compound  symmetry  system  functional  result  measured
Ba2SrCu3As3 (barium strontium copper arsenide)  R32  -  r2SCAN meta-GGA  near-Fermi-level density of states (DOS, window half-width ≈ 0.4 eV) 0.219 states/eV per atom; G_VRH 38.39 GPa; polycrystalline Young's modulus (Hill) 94.68 GPa; energy of mixing ΔE_mix (reference states: SrCuAs and BaCuAs, both in space group P-6m2) 10.17 meV per atom; Poisson's ratio (Hill) 0.233; polycrystalline longitudinal elastic wave velocity vl 4.316 km s⁻¹  -
La-Ni-Pt-Ga compound LaNi3PtGa6  Amm2  -  DFT (PBEsol)  volume per atom 15 Å³/atom  -
Cu3N  Pm-3m  Sc substituting for Cu, 1 in 24  HSE06 hybrid DFT  calculated max. energy gap near EF 0.581 eV; calculated E_gap (HOMO-LUMO) 0.000 eV  undoped Cu3N (anti-ReO3, Pm-3m): optical gap = 1.92 eV (UV-vis absorption)
Nb-Ni compound NbNi  P4/mmm  (110) slab, 7.6 Å film  DFT (PBEsol)  near-Fermi-level density of states (DOS, window half-width ≈ 0.2 eV) 1.341 states/eV per atom  -
Au-In-Sn compound Au4InSn2  Pbam  (010) slab, 15.6 Å film  r2SCAN meta-GGA  mean nearest-neighbour (NN) spacing 2.722 Å; film thickness (nucleus to nucleus) 14.11 Å; shortest interatomic distance 2.636 Å  -
Sr-Ag-Bi compound Sr2AgBi  Fm-3m  (110) slab, 14.0 Å film  HSE06 hybrid DFT  electron work function 3.0 eV  -
In3GaAl2Sb6 (indium gallium aluminum antimonide)  Pmm2  P on the Sb site (site 3 of 4), 1 in 24  DFT (PBEsol)  substitution energy -0.3 eV  -
Ta-Mo compound Ta3Mo  I4/mmm  (100) slab, 4.6 Å film  r2SCAN+SOC  electron work function 4.6 eV  -